* ZnCd2F2Br4 [No. 139]: PET-MAD-S 1.6 (machine-learned potential) (remark: doubtful: the cell and its end members may not have kept one structure) energy of mixing from Cd3F2Br4 and Zn3F2Br4 in the I4/mmm structure 17.45 meV/atom